- FeNiLi₂F₇ [Imma, #74]: DFT-r2SCAN net magnetic moment 0.3 μB per atom